Within DFT (PBEsol), substitutional phosphorus on the oxygen site (P_O) (site 4 of 4) in Ba3Sr4O7 [Immm] (sublattice concentration 1/14) is found to have a net spin magnetization integrated over the cell of 1 Bohr magnetons and a maximum site-projected spin moment of 0.567 Bohr magnetons.